First-principles data

formula, space group, system, functional, remark, result
kesterite ZnAg₂GeS₄, -, vacant Zn site, r2SCAN with HSE06 band edges, further charges may be stable, unpaired electron count at charge +2 0.00; unpaired electron count at charge 0 0.00; unpaired electron count at charge -1 1; unpaired electron count at charge -2 0.00
Zn3TeSe2, Cc, interstitial Se, r2SCAN+rVV10 with HSE06 band edges, -, unpaired electron count at charge +2 0.00; unpaired electron count at charge +1 1; unpaired electron count at charge 0 0.00; unpaired electron count at charge -2 0.00
SrK₂P₄O₁₂, I4̄, interstitial K, r2SCAN with HSE06 band edges, further charges may be stable, unpaired electron count at charge +1 0.00; unpaired electron count at charge 0 1
L21 AlVFe₂(111) surface, -, "V-terminated, with Fe beneath and, on the other side, Fe-terminated, with Al beneath", r²SCAN, -, average surface formation energy 3.86 J m⁻²; mean surface stress (f_xx + f_yy)/2 (tension positive) 0.9 N/m